Calculated properties

With PBEsol on r2SCAN geometries, we obtain for Ag_{i} migration in W (wolfram) (Pm-3n) (remark: the same calculation in r2SCAN missed its lab check) a height of the highest saddle point above the substitutional configuration of the diffusing atom of 7.75 eV.

With r2SCAN, we obtain for Pd_{i} migration in Hf (hafnium metal) (P63/mmc) (remark: this method missed its lab check) a height of the highest saddle point above the substitutional configuration of the diffusing atom of 2.26 eV.

Calculations on Ag_{i} migration in Nb (niobium metal) (Im-3m) with optB86b-vdW on r2SCAN geometries (remark: the same calculation in r2SCAN missed its lab check) yield a height of the highest saddle point above the substitutional configuration of the diffusing atom of 4.06 eV.